## zinc blende AsGa, (Si_As–V_As) defect complex, charge 0, C1 symmetry, local vibrational mode: the 3rd highest of 3, mainly a stretch of Ga-Si
r2SCAN meta-GGA results
isotope shift of the harmonic wavenumber (³⁰Si in place of ²⁸Si at the defect's Si): -8.5 cm-1

## cubic InP in No. 216, (Mg_In–P_In) defect complex, charge -1, C1 symmetry, local vibrational mode: the 4th highest of 14 found about its light atoms
r2SCAN meta-GGA results
remark: further local modes may be missing; may lie within the host's longitudinal optical band
isotope shift of the harmonic wavenumber (²⁶Mg in place of ²⁴Mg at the defect's Mg): -3.7 cm-1

## wurtzite GaN in P63mc, Si on Ga's site next to interstitial N, charge +1, Cs symmetry, local vibrational mode: the 11th highest of 11, in a phonon gap
r2SCAN meta-GGA results
remark: its lab check passed, but had no case like this
isotope shift of the harmonic wavenumber (¹⁵N in place of ¹⁴N at the defect's N): -1.4 cm-1
isotope shift of the harmonic wavenumber (³⁰Si in place of ²⁸Si at the defect's Si): -2.7 cm-1

## 4H-CSi, (F_C–O_i) defect complex, 4H polytype, charge 0, Cs symmetry, local vibrational mode: the only one, an asymmetric Si-O-Si stretch
r2SCAN meta-GGA results
remark: may lie within the host's longitudinal optical band
isotope shift of the harmonic wavenumber (¹⁸O in place of ¹⁶O at the defect's O): -38.7 cm-1

## cubic O3Y2, (F_O–Si_Y) defect complex, charge 0, C1 symmetry, local vibrational mode: the highest of 3
r2SCAN meta-GGA results
remark: its lab check passed, but had no case like this
isotope shift of the harmonic wavenumber (³⁰Si in place of ²⁸Si at the defect's Si): -9.2 cm-1
isotope shift of the harmonic wavenumber (¹⁸O in place of ¹⁶O at an O 1.70 Å from the defect's Si): -1.5 cm-1

## 2H-Se2W, (N_Se–N_Se) defect complex, 2H polytype, at the measured lattice, charge 0, Cs symmetry, local vibrational mode: the 6th highest of 8
r2SCAN meta-GGA results
isotope shift of the harmonic wavenumber (¹⁵N in place of ¹⁴N at both of the defect's N): -17.4 cm-1

## θ-Al2O3, (Si_Al–H_i) defect complex, charge 0, C1 symmetry, local vibrational mode: the 2nd highest of 3
r2SCAN meta-GGA results
isotope shift of the harmonic wavenumber (D in place of the defect's H): -491.1 cm-1
harmonic H/D wavenumber ratio (D in place of the defect's H): 1.390

## anatase TiO2 in I41/amd, Al on Ti's site next to N on O's site, charge +4, C1 symmetry, local vibrational mode: the 2nd highest of 4, an asymmetric O-N-O stretch
r2SCAN meta-GGA results
remark: its lab check passed, but had no case like this; the structure may be metastable in r2SCAN
isotope shift of the harmonic wavenumber (¹⁵N in place of ¹⁴N at the defect's N): -26.0 cm-1
isotope shift of the harmonic wavenumber (¹⁸O in place of ¹⁶O at an O 1.27 Å from the defect's N): -18.7 cm-1

## zinc blende GaP, (Si_Ga–Si_Ga) defect complex, charge +1, C2v symmetry, local vibrational mode: the 4th highest of 6, shared by the defect's Si and Si
r2SCAN meta-GGA results
remark: a nearby empty level may soften the modes too much
isotope shift of the harmonic wavenumber (³⁰Si in place of ²⁸Si at both of the defect's Si): -7.3 cm-1

## hexagonal La2O3 in P-3m1, Si on La's site next to interstitial H, charge +2, C1 but nearly Cs symmetry, local vibrational mode: the 4th highest of 7, a bend or wag of H across its bond to O
r2SCAN meta-GGA results
remark: may depend on the cell's size and k-points
isotope shift of the harmonic wavenumber (D in place of the defect's H): -228.3 cm-1
harmonic H/D wavenumber ratio (D in place of the defect's H): 1.377
isotope shift of the harmonic wavenumber (³⁰Si in place of ²⁸Si at the defect's Si): -1.0 cm-1